DFT results

| formula | case | functional | remark | ΔE_rxn (vs. free molecule + empty glass, by-product removed to the gas phase, negative = favourable) [eV] |
|---|---|---|---|---|
| porous OSG (SiCOH) with CH3/Si = 2/3 (Si₂₇C₁₈O₄₅H₅₄ cell) | reaction Si-CH3 + HBr → Si-Br + CH4 of one molecule with one Si-CH3 bond, averaged over 3 representative bonds | r2SCAN+rVV10 | this method missed its lab check on reaction energies; the glass is a bond-switching model | -0.99 |